formula; case; functional; remark; result
interstitial B at the NiAl(110)/O-terminated α-quartz SiO₂(0001) interface; A = 1.74 nm² per solute, coincidence lattice of 15:8 surface meshes, azimuthal rotation 30°, SiO₂ strained by 2.9% and 0.8%; DFT-PBEsol; "not checked against measurements; an idealized interface, with no sites tried inside the SiO2; the partner has distorted"; E_seg,min (bulk interstitial reference in NiAl, negative = bound) -2.94 eV
interstitial H at the Σ7 (321)[-111] symmetric tilt grain boundary in CsCl-type NiAl; interstitial site of lowest energy, 1 impurity atom per 0.92 nm²; DFT-r2SCAN; not checked against measurements; segregation energy from the NiAl lattice interior, interstitial reference site (negative = stable segregation) -0.54 eV
interstitial O at the metastable form of the coincidence interface of NiAl(110) with N-terminated wurtzite AlN(000-1); A = 0.93 nm² per solute, coincidence lattice of 8:11 surface meshes, azimuthal rotation 12.4°, AlN strained by 3.7% and -2.7%; DFT-r2SCAN; "not checked against measurements; an idealized interface, with no sites tried inside the AlN; the clean interface may be only metastable"; E_seg,min (bulk interstitial reference in NiAl, negative = bound) -2.72 eV